Computed values

## Sn site in FER silica zeolite containing 0 Ge
r²SCAN-D4 results
host–guest binding energy for H₂O: 72.2 kJ mol⁻¹
mass per unit volume: 1.94 g cm⁻³
pore limiting diameter: 4.0 Å